Calculated properties

| Formula | Space group | Case | Functional | Remark | Result |
|---|---|---|---|---|---|
| additional sodium atom in the amorphous Nb2O5 matrix | - | charge +1, mean over cells | r²SCAN | a learned potential made the glass | Bader charge of Na at the start of migration 0.91 e; total magnetisation at the starting point of the migration path 0 μ_B; first-neighbor distance of Na at the starting point of the migration path 2.26 Å; deformation energy of the glass, initial site of the hop 0.34 eV |
| monoclinic hafnia | #14 | Cr replacing Hf (CrHf), charge -1, spin 3/2, about C1 symmetry, nucleus: O with 1 Cr at 2.04 Å and 2 Hf at 2.05 to 2.12 Å, 2.04 Å from the atom with the most spin | HSE | - | ¹⁷O isotropic hyperfine coupling constant 3.77 MHz; anisotropic ¹⁷O hyperfine coupling constant b (A∥ = a + 2b) 1.28 MHz; quadrupolar coupling constant χ of oxygen-17 -2.67 MHz; quadrupolar asymmetry parameter ηQ 0.45; atomic spin population (Voronoi partitioning) 0.011 electrons; s-projected spin magnetization within the atom's PAW sphere -0.002 electrons |
| amorphous Ga2O3 | - | Ga atom (bonded to 4 O at 1.83 to 1.85 Å), defect-free, quenched sample 2 | LAK on r2SCAN geometries | such values missed their lab check; a learned potential made the glass | gallium-71 quadrupolar coupling C_Q 12.9 MHz |
| a-InGaZnO4 (low density, 5.53 g/cc) | - | O atom (bonded to 2 In, 1 Ga and 1 Zn; 3.47 Å from the defect) at an O vacancy holding one H (charge -1; as H on metal; the missing O was bonded to 2 In and 1 Zn; nearest metals Zn at 1.7 Å, In at 1.7 Å, In at 2.3 Å, Zn at 3.2 Å and In at 3.3 Å) | r²SCAN | not checked against measurements; a learned potential made the glass; metals trap two of the electrons, and in HSE06 such forms are almost never as stable as charge +1; without the cell's charged background, about 0.2 eV higher per unit of positive charge; with the core hole its sign may differ | ΔEB(O 1s, initial state) with respect to the pristine-film O average 0.30 eV; change in the atom's initial-state O 1s binding energy on introducing the defect -0.34 eV |
| bare Mo(110) | - | reaction Ru(tmm)(CO)3 → Ru(tmm)(CO)2* + CO* (Ru(tmm)(CO)3 = tricarbonyl(trimethylenemethane)ruthenium) at a full inhibitor layer of acetylacetone (enol) (bound by Hacac → C5H7O2* + ½ H2; 3.3 per nm²), 1.54 nm² cell, gas at 10 Pa | transition-state theory on rev-vdW-DF2//r2SCAN+rVV10 | not checked against measurements; a higher saddle may lie on the way; an unconfirmed saddle; with estimated vibrations | Arrhenius Ea of the reaction from the adsorbed state at 250 °C 2.78 eV; log10 of the forward rate constant from the adsorbed state (s⁻¹) at 250 °C -15.9; log10 of the reverse rate constant in s⁻¹ at 250 °C -6.7; decadic logarithm of the reaction probability per incident molecule at 250 °C -30.3 |
| diffusion of the interstitial N along the Σ3 (111)[1-10] symmetric tilt grain boundary in CsCl-type RhAl | - | - | GGA-PBEsol | not checked against measurements | ΔEm ([1-10]) 0.51 eV; ΔEm ([11-2]) 0.51 eV; minimum migration barrier over directions, relative to the bulk value 0.39 eV; migration barrier in the easiest direction minus the bulk's, plus the segregation energy -0.88 eV |
| P2 adsorbed on RhSi(011) (MnP type, b < a < c setting) with Si termination | - | - | RPBE//rev-vdW-DF2 | the same calculation in rev-vdW-DF2 missed its lab check | E_form using PH3 gas and H2 gas as references -0.88 eV |
| CHCHCHCHC* + O* → CHCHCCHC* + OH* on Co(0001) | - | - | harmonic transition-state theory on rev-vdW-DF2 | this method missed its lab check on barriers | base-10 logarithm of the per-site forward rate constant in s⁻¹ at 200 °C and unit coverages 0.1; base-10 logarithm of the per-site forward rate constant in s⁻¹ at 300 °C and unit coverages 2.4; base-10 logarithm of the per-site forward rate constant in s⁻¹ at 400 °C and unit coverages 4.0; base-10 logarithm of the per-site reverse rate constant in s⁻¹ at 300 °C and unit coverages 5.2 |
| rock-salt magnesium oxide | - | Sb replacing Mg (SbMg), charge +1, no free-carrier scattering, 1e20 defects/cm³ | r2SCAN + T-matrix and Boltzmann transport | this method missed its lab check on dopants that give free carriers; the defect's scattering is probably a little low | mean phonon-defect scattering rate τ⁻¹ at 2 THz from the force-constant perturbation VK alone 0.15 ns⁻¹; mean phonon-defect scattering rate τ⁻¹ at 3 THz from the force-constant perturbation VK alone 1.1 ns⁻¹; mean phonon-defect scattering rate τ⁻¹ at 4 THz from the force-constant perturbation VK alone 5.3 ns⁻¹; mean phonon-defect scattering rate τ⁻¹ at 6 THz from the force-constant perturbation VK alone 80 ns⁻¹; mean phonon-defect scattering rate τ⁻¹ at 8 THz from the force-constant perturbation VK alone 140 ns⁻¹; mean phonon-defect scattering rate τ⁻¹ at 12 THz from the force-constant perturbation VK alone 190 ns⁻¹ |
| CoAl(110) slab with one B atom substituted at the Al site 4.1 Å below its Al/Co-terminated surface | - | - | RPBE on rescaled rev-vdW-DF2 geometries | the same calculation in rev-vdW-DF2 missed its lab check on pure metals | formation energy of substitutional B at the Al site relative to BH3(g) − 3/2 H2(g) and Al(s) 1.09 eV |
| dimerized Si(100)-(2×1) with one terminal Si-F bond per dimer atom | - | etch step (*Si)2(*SiF)SiF + HF(g) → (*Si)2SiF2 + *SiHF (HF breaking the Si-Si dimer bond; biaxially strained by -2%), 1.14 nm² cell | transition-state theory on rev-vdW-DF2//r2SCAN+rVV10 | r2SCAN+rVV10 missed its lab check on barriers | log10 of the reaction rate per free site in s⁻¹ from the gas phase at 1 Torr and 25 °C -15.5; log10 of the reaction rate per free site in s⁻¹ from the gas phase at 1 Torr and 250 °C -7.6; log10 of the reaction rate per free site in s⁻¹ from the gas phase at 1 Torr and 600 °C -3.3; base-10 logarithm of the first-order rate constant in s⁻¹ for reaction of the adsorbed reactant at 25 °C -11.0; base-10 logarithm of the first-order rate constant in s⁻¹ for reaction of the adsorbed reactant at 250 °C -1.0; base-10 logarithm of the first-order rate constant in s⁻¹ for reaction of the adsorbed reactant at 600 °C 4.3 |
| interstitial H in amorphous In-Ga-Zn-O with an In:Ga:Zn atomic ratio of 2:1:2 | - | mean over sites | HSE06 + transition-state theory with r2SCAN prefactors | a learned potential made the glass; not checked against measurements; only 4 of 28 sites gave a value; in r2SCAN it would probably ionise first at some sites; a larger cell would probably lower r2SCAN's barrier at most sites | log10(rate/s⁻¹) at T = 100 °C, hydroxyl formation from H bound to metal, lowest-barrier hop, defect charge -1 -6.8; log10(rate/s⁻¹) at T = 250 °C, hydroxyl formation from H bound to metal, lowest-barrier hop, defect charge -1 -1.0; log10(rate/s⁻¹) at T = 400 °C, hydroxyl formation from H bound to metal, lowest-barrier hop, defect charge -1 2.3 |
| elementary step CF* -> C* + F* on the Cu(111) surface | - | - | rev-vdW-DF2 | - | transition-state C–F bond length for the bond being broken 2.08 Å; ν‡ (magnitude of the imaginary frequency, fixed slab) 215 cm-1; q_Bader(ads) at the TS -1.05 e; E_ZPE(TS) − E_ZPE(IS) -0.05 eV |
| second transition state for Si–O bond breaking in SiO2 wet etching by aqueous F⁻ (cluster model Si(OSiH3)(OH)F-OSiH3) | - | 3 further explicit waters, etchant at 1 mol/L, associative path; at this point: Si-O breaks | B3LYP-D4/C-PCM | - | Si-O bond distance (bond to the leaving group) 2.722 Å; magnitude of the imaginary vibrational frequency 74 cm-1 |
| NH3 + O → NH2 + OH reaction with all species adsorbed on N/Ti-terminated TiN(100) | - | - | harmonic transition-state theory on rev-vdW-DF2 | this method missed its lab check on barriers; a lower minimum lies just before the saddle; no saddle was found on the path | base-10 logarithm of the per-site forward rate constant in s⁻¹ at 200 °C and unit coverages 11.9; base-10 logarithm of the per-site forward rate constant in s⁻¹ at 300 °C and unit coverages 12.2; base-10 logarithm of the per-site forward rate constant in s⁻¹ at 400 °C and unit coverages 12.5 |
| α-cristobalite SiO2(101) surface with 4.9 single silanol groups per nm² | - | surface O atom (bonded to H and Si, and to Al of the adsorbate; level with the adsorbate-free surface's top heavy atom) beside the adsorbed product of the step O-AlCl2* + NH3 → O-AlCl(NH2)* + HCl (earlier: AlCl3 monomer binds at O-H and loses Cl as HCl), coverage 0.61 per nm² | r2SCAN ΔSCF on r2SCAN+rVV10 geometries | its lab check passed, but had no case like this; the product may have lower forms | O 1s core-level binding energy (CLBE, from the surface's pre-adsorption vacuum level, aligned to one measured peak) 540.45 eV; binding energy offset of the oxygen 1s photoemission peak from the substrate's own peak 2.47 eV; initial-state O 1s chemical shift referenced to the substrate signal 2.09 eV; core-hole screening contribution to the O 1s BE shift relative to the substrate signal 0.38 eV |